Simulation summary

DFT-LDA gives a freestanding sheet of W2S3Se (uniaxially strained by +3% along a shortest lattice vector, transverse dimensions unchanged) a CBM effective mass of 0.30 mₑ.